At the r²SCAN+SOC level, Zr4Pt2CN (P-3m1) shows a formation energy of -1.1 eV per atom.